Computed values

Formula & Space group & System & Method & Remark & Result \\
\hline
3C-carborundum & - & vanadium at the silicon position & hybrid DFT (HSE06) & a lower state may be missing; a further charge may be stable; this method missed its lab check & highest stable defect charge state 1 e; lower limit of the stable charge states -1 e \\
gas-phase dissociative electron attachment e⁻ + MgH(OiPr) → Mg(OiPr)⁻ + H & - & - & r²SCAN-D4//ωB97X-D3(BJ) & not checked against measurements & thermochemical threshold at 0 K 1.69 eV \\
hydroxylated α-Al2O3(0001), with 15.3 bridging OH per nm² & - & reaction O-H* + O-SiMe2(NMe2)* → (O)2SiMe2* + HNMe2 (later ligand exchange; following O-H* + SiMe2(NMe2)2 → O-SiMe2(NMe2)* + HNMe2; the grafted Si is bonded to one O of the surface), 1.37 nm² cell & rev-vdW-DF2//r²SCAN+rVV10 & not checked against measurements & reaction energy to the separated products 0.47 eV; ΔE_r to the adsorbed product state, prior to desorption 0.08 eV; desorption energy of the gaseous product 0.39 eV \\
pseudomorphic Re on Ir(110) & - & - & rev-vdW-DF2 & the same calculation in r2SCAN+rVV10 missed its lab check on wetting & ΔE_f (ML 1) per atom vs. unstrained bulk metal, negative for wetting 0.07 eV; formation energy per atom of monolayer 2 relative to the unstrained bulk metal 0.13 eV; formation energy per atom of monolayer 3 relative to the unstrained bulk metal -0.14 eV; formation energy of the first monolayer per unit area, from the bulk metal and the bare substrate 0.11 J/m²; −E_ads per atom for the first monolayer, relative to free atoms (positive = bound) 8.01 eV; E_buried − E_overlayer per film atom, for the first monolayer under the top substrate layer -0.58 eV \\
individual Ni atom on the (0001) surface of Ru & - & - & r²SCAN+rVV10 & - & shortest interatomic distance to Ru at the top of the lowest hopping barrier 2.36 Å; adatom z coordinate at the saddle point of the easiest hop, with the clean surface's topmost atom at z = 0 1.87 Å; Bader charge at the saddle point for the most favorable hop 0.10 e; size of the adatom's Hirshfeld spin moment at the activated state of the easiest hop 1.02 Bohr magnetons \\
gas-phase reaction Mn(dmae)2 → Mn(dmae) + dmae & - & dmae: 2-dimethylaminoethoxo & a collision-limit estimate on r²SCAN-D4//PBE0-D3(BJ) & not checked against measurements; the functionals disagree widely & log10 of an upper bound on the high-pressure rate constant in s⁻¹ at 200 °C -21.6; log10 of an upper bound on the high-pressure rate constant in s⁻¹ at 300 °C -14.2; log10 of an upper bound on the high-pressure rate constant in s⁻¹ at 400 °C -8.9 \\
interstitial O in amorphous InGaZnO4 (cooling rate of 270 × 10¹² K/s) & - & at a site where it rests at charge 0 as a peroxide ion, with O bonded to Zn at 2.00 Å, In at 2.09 Å, and O bonded to In at 2.12 Å, Zn at 2.27 Å, Zn at 2.32 Å, Fermi level at the conduction band minimum, against ½O2 & DD-PBE0 & a learned potential made the glass; not checked against measurements, and a related check on crystals missed; one site in one model; includes a lasting rearrangement of the glass & formation energy at charge -2 -2.25 eV \\
columbium & Im-3m & under (001)[100] shear, all other stress components relaxed & RPBE & not checked against measurements; the crystal gives way abruptly & engineering shear strain γ at the ideal shear strength 29.8 % \\
amorphous In-Ga-Zn oxide (In:Ga:Zn = 3:1:2) & - & Zn atom (bonded to 4 O; 2.72 Å from the defect) at interstitial H (charge -1; as a hydroxyl; nearest metals Ga at 2.4 Å, In at 2.6 Å, Zn at 2.7 Å, In at 2.7 Å and In at 2.9 Å) & LAK on r²SCAN geometries & such values missed their lab check; a learned potential made the glass; metals trap two of the electrons, and in HSE06 such forms are almost never as stable as charge +1; includes a lasting rearrangement of the glass & electric quadrupole interaction constant C_Q(⁶⁷Zn) 20.8 MHz \\
initially clean, siloxane-terminated α-quartz SiO2(0001) surface after adsorption of 3.5 HCl molecules per nm² & - & 1.44 nm² supercell & r²SCAN+rVV10 & a rebuilt layer, which a real surface needn't reach; from a provisional projection & arithmetic mean of the H-O ICOHP over added H atoms bonded to 1 O -9.10 eV; ⟨ICOBI⟩(H–O), added H, CN_O = 1 0.78 \\
substitutional In at the Ta site 4.0 Å below the Al-terminated Al3Ta(110) surface & - & - & RPBE on rescaled rev-vdW-DF2 geometries & the same calculation in rev-vdW-DF2 missed its lab check on pure metals & substitution energy of In for Ta (In referenced to gas-phase InH3 minus 3/2 H2, Ta to solid Ta) 0.84 eV \\
Ni at the Σ9 symmetric tilt GB in fcc Cu with boundary plane (221) and tilt axis [1-10] & - & sitting substitutionally on Cu positions, solute excess counted as 1.3 solute atoms per nm² & LAK + Landauer transport & the same calculation in r2SCAN missed its lab check on pure metals' clean boundaries; the solute hardly binds there; the solute's site lies off the boundary plane; may not be converged & segregation-induced change in GB specific resistance 0.018 fΩ m²; specific resistance 0.273 fΩ m²; average probability of electron reflection 23.7 %; area-normalised Landauer conductance, G/A 0.8679 ×10¹⁵ S/m² \\
ScOs2 & P63/mmc & r2SCAN structure & r²SCAN + Boltzmann transport with a constant mean free path & not checked against measurements & three-axis average of the transverse orbital MR at a field-mean free path product of 100 T nm 1.6 %; three-axis average of the transverse orbital MR at a field-mean free path product of 1000 T nm 44 %; three-axis-averaged longitudinal orbital magnetoresistance at Bλ = 100 T·nm 0.71 %; three-axis-averaged longitudinal orbital magnetoresistance at Bλ = 1000 T·nm 16 % \\
0°-aligned ZrSe2-on-GaSe heterobilayer with AbbA-BcA stacking order & - & stacking listed bottom to top, anions in uppercase, layers strained to a common in-plane lattice constant & rev-vdW-DF2 & not checked against measurements; sensitive to the choice of valence shells & spacing of the atomic planes bounding the van der Waals gap 3.091 Å \\
amorphous Ga2O3 & - & O atom (bonded to 4 Ga; to 3 Ga without the defect; 2.97 Å from the defect) at interstitial H (charge -1; as a hydroxyl; nearest metals Ga at 2.6 Å, Ga at 2.6 Å, Ga at 2.8 Å, Ga at 2.9 Å and Ga at 3.1 Å) & HSE06 on r²SCAN geometries & such values missed their lab check; a learned potential made the glass; metals trap two of the electrons, and in HSE06 such forms are almost never as stable as charge +1; includes a lasting rearrangement of the glass & ¹⁷O quadrupole coupling C_Q (eQV_zz/h) 2.95 MHz \\
amorphous oxide of In and Ga in the atomic ratio 2:1 & - & In atom (bonded to 6 O; 2.62 Å from the defect) at interstitial H (charge +1; as a hydroxyl; nearest metals In at 2.6 Å, In at 2.6 Å, In at 2.9 Å, In at 3.2 Å and Ga at 3.4 Å) & HSE06 on r²SCAN geometries & such values missed their lab check, which had only other elements; a learned potential made the glass & quadrupole coupling constant C_Q of ¹¹⁵In -136 MHz \\
layered hexagonal (held flat) GaN with Sc on 50% of the cation sites & - & clamped to the wurtzite phase's (0001) plane at -3% biaxial strain, one quasi-random Ga24Sc24N48 cell & DFT (LDA) & not checked against measurements & energy relative to the wz film 336.0 meV per formula unit \\
the gas-phase reaction TaF(OH)4 → TaF(OH)3 + OH & - & - & a collision-limit estimate on CCSD(T)//PBE0-D3(BJ) & not checked against measurements & log10 of an upper bound on the high-pressure rate constant in s⁻¹ at 200 °C -34.3; log10 of an upper bound on the high-pressure rate constant in s⁻¹ at 300 °C -24.9; log10 of an upper bound on the high-pressure rate constant in s⁻¹ at 400 °C -18.3 \\
Hf0.5Zr0.5O2 (polar orthorhombic Pca2₁) doped with Al on 6.25% of the cation sublattice and charge-balanced by vacancies on 1.56% of O sites & - & on a (001) polar-phase template at -2% epitaxial strain, in its own energetically favored orientation, one Hf15Zr15Al2O63 quasirandom configuration & DFT-PBEsol & not checked against measurements & theoretical band gap (counting any defect levels) 3.58 eV \\
initially bare rutile SnO2(110), after adsorbing 2.3 HCl per nm² & - & 1.29 nm² cell & HSE06//r²SCAN+rVV10 & sensitive to the slab's thickness & HOMO level of the slab's upper half relative to vacuum -8.90 eV; lowest unoccupied state in the upper half of the slab, referenced to the vacuum level -5.51 eV \\
gaseous MoO(acac)⁻ & - & singlet, anion of: (acetylacetonato)oxomolybdenum & ωB97X-D3(BJ) & - & zero point energy (ZPE) 3.098 eV \\
D022-TiGa3 & - & - & r²SCAN + Boltzmann transport & this method missed its lab check & electron mean free path in the a direction at 295 K, as the ρλ product over the electron-phonon resistivity 12.3 nm; phonon-limited electron mean free path at 295 K along the c axis, calculated as ρλ divided by the phonon-limited resistivity 11.9 nm; λ_e along a (current-weighted, T = 295 K) 13.0 nm; current-weighted average electronic mean free path in the c direction at 295 K 12.4 nm \\
wurtzite CoO(0001) with 5.7 bridging OH per nm² (a model of cobalt's native oxide) & - & reaction C5H7O2* + H2 → Hacac + H* at a full inhibitor layer of acetylacetone (enol) (bound by Hacac + OH* → C5H7O2* + H2O; 2.8 per nm²), 1.40 nm² cell, gas at 10 Pa & transition-state theory on r²SCAN+rVV10 & this method missed its lab check on layers' densities and losses & Arrhenius activation energy of the gaseous product's desorption step, 250 °C 0.73 eV; lg(A/s⁻¹), desorption of the gaseous product, T = 250 °C 18.1; log10 of the desorption rate constant of the gaseous product in s⁻¹ at 250 °C 11.1 \\
clean (110) facet of W & - & reaction MoCl5 → MoCl5* (between the inhibitors) at a full inhibitor layer of iodoethane (bound by EtI → C2H4* + I* + ½ H2; 2.7 per nm²), supercell area 1.48 nm², p_gas = 10 Pa & transition-state theory on optB88-vdW//r²SCAN+rVV10 & not checked against measurements; from a constrained structure, not a true saddle; the adsorbed precursor is ionized, so this holds only at about one per cell; the inhibitors move aside, over an unknown barrier; the top may be a constrained point on the way into the layer; with estimated vibrations & Arrhenius activation energy at 400 °C, relative to the adsorbed state 0.23 eV; log10 of the first-order rate constant for reaction of the adsorbed species, in s⁻¹, at 400 °C 10.4; log10 of the gross forward rate per site in s⁻¹ at 400 °C, not corrected for the reverse reaction 4.1 \\